Calculations on the etch step (*C)3CH + HF(g) → (*C)3CF + H2(g) (HF replacing H) on diamond(111) bearing one H atom on each of its top C atoms (0.88 nm² cell) with r2SCAN+rVV10 (remark: charges from the smooth valence density) yield a Bader charge of the reacting C atom at the transition state of 0.00 e and a Bader charge of the reacting F atom at the transition state of -0.75 e.